{"compound": "cubic CoRu2Sb", "space_group": "Fm-3m", "system": "+1% equibiaxial strain in (111)", "method": "r2SCAN+rVV10", "mean in-plane stress σ∥ (positive = tensile) [GPa]": 4.069}